We ran PET-OMat-S (machine-learned potential) on Mo3Nb in Cmcm and found that its lowest optical phonon at the zone centre (negative if imaginary) is 156.8 cm⁻¹.

When Hg2GeTe4 in I-42m is calculated with PET-OMAD-S (machine-learned potential), the lowest optical phonon at the zone centre (negative if imaginary) is 32.78 cm⁻¹.

When FePdAl2 in P4/mmm is calculated with SevenNet-0 (machine-learned potential), the lowest optical phonon at the zone centre (negative if imaginary) is 118.5 cm⁻¹.

We ran MACE-MPA-0 (machine-learned potential) on WPt2Co in Cmcm and found that its lowest optical phonon at the zone centre (negative if imaginary) is 68.57 cm⁻¹.